{"formula": "the reaction CH2CHCHCH* → CH2CHCHC* + H* on Ru(10-11)", "xc": "optB88-vdW//rev-vdW-DF2", "remark": "the same calculation in rev-vdW-DF2 missed its lab check", "transition-state energy relative to the adsorbed reactant [eV]": 0.26}
{"formula": "Ti(HCl)NCl₃* → TiNCl₃* + HCl* on N/Ti-terminated TiN(100)", "xc": "r²SCAN+rVV10//rev-vdW-DF2", "remark": "the same calculation in rev-vdW-DF2 missed its lab check; freeing the products takes more than this barrier; only an estimate, as no saddle converged; a reactant or product has no intact minimum", "transition-state energy relative to the adsorbed reactant [eV]": 0.25}
{"formula": "the reaction AlH2(N(CH3)2)* → AlH(N(CH3)2)* + H* on Al/Sc-terminated Al3Sc(111)", "xc": "r²SCAN+rVV10//rev-vdW-DF2", "remark": "the same calculation in rev-vdW-DF2 missed its lab check", "transition-state energy relative to the adsorbed reactant [eV]": 0.28, "ETS relative to the gas-phase reactant [eV]": -1.91}
{"formula": "HCO* → CH* + O* on Ni/Si-terminated NiSi(111)", "xc": "RPBE//rev-vdW-DF2", "transition-state energy relative to the adsorbed reactant [eV]": 0.75}
{"formula": "loss of one H atom from adsorbed CH₂NH to the Cu(111) surface, leaving CH₂N* and H*", "xc": "RPBE//rev-vdW-DF2", "transition-state energy relative to the adsorbed reactant [eV]": 1.46, "ETS relative to the gas-phase reactant [eV]": 1.28}
{"formula": "reaction Mo(N(CH3)2)2* → Mo(CH3NCH2)(N(CH3)2)* + H* on Mo/N-terminated β-Mo2N(001)", "xc": "RPBE//rev-vdW-DF2", "remark": "the barrier may be too low, as DFT didn't follow the whole path", "transition-state energy relative to the adsorbed reactant [eV]": 0.67}
{"formula": "reaction AlCpCl2* → AlCpCl* + Cl* on Al-terminated RuAl(100)", "xc": "rev-vdW-DF2", "remark": "this method missed its lab check; the top lies below the separated reactants or products", "transition-state energy relative to the adsorbed reactant [eV]": 0.41, "ETS relative to the gas-phase reactant [eV]": -2.04}
{"formula": "formation of cyclo[C(CH₃)CH₂CH₂CH₂CH₂]* and H* from cyclo[CH(CH₃)CH₂CH₂CH₂CH₂]* on the Rh(111) facet", "xc": "r²SCAN+rVV10//rev-vdW-DF2", "remark": "the same calculation in rev-vdW-DF2 missed its lab check; the slab's lower magnetic state isn't used", "transition-state energy relative to the adsorbed reactant [eV]": 0.72, "ETS relative to the gas-phase reactant [eV]": -0.26}
{"formula": "reaction Ru(acac)2(CO)2* → Ru(acac)2(CO)* + CO* on Ru/Si-terminated CsCl-type RuSi(110)", "case": "acac: acetylacetonate", "xc": "r²SCAN+rVV10//rev-vdW-DF2", "remark": "the same calculation in rev-vdW-DF2 missed its lab check", "transition-state energy relative to the adsorbed reactant [eV]": 0.24, "ETS relative to the gas-phase reactant [eV]": -0.95}
{"formula": "breakup of adsorbed Al(N(CH₃)₂)Cl into surface-bound AlCl and N(CH₃)₂ fragments on the Al/Ni-terminated (110) face of NiAl", "xc": "rev-vdW-DF2", "remark": "this method missed its lab check", "transition-state energy relative to the adsorbed reactant [eV]": 1.05}
{"formula": "reaction MoH2(Cp)* → MoH(Cp)* + H* on Si-terminated hexagonal MoSi2(10-11)", "xc": "RPBE//rev-vdW-DF2", "transition-state energy relative to the adsorbed reactant [eV]": 0.26}
{"formula": "reaction star-C4* → CCC* + C* on Al/Ir-terminated IrAl(110)", "case": "star-C4: three bare carbon atoms around a fourth", "xc": "r²SCAN+rVV10//rev-vdW-DF2", "remark": "the same calculation in rev-vdW-DF2 missed its lab check", "transition-state energy relative to the adsorbed reactant [eV]": 0.76}